1. GaAl3P2As2 (Pm), -1% biaxial strain in the (001) plane: GGA-PBE energy relative to the unstrained cell 2.226 meV/atom, mean in-plane stress, positive in tension -1.591 GPa
2. NaLiNb2O6 (R3): GGA-PBEsol volume 11.4 Å³/atom